First-principles data

With one-shot HSE06 on r2SCAN+rVV10 orbitals and geometries, we obtain for a free-standing (101) film of 8 cation layers cut from monoclinic (P21/c) Hf0.5Zr0.5O2 (Hf and Zr in alternate planes, with 2 H2O taken up on each face per 41 Å² cell) (remark: not checked against measurements; sensitive to the arrangement of H; the k-mesh can miss a band edge) a χ (bulk CBM, two-surface average) of 2.40 eV.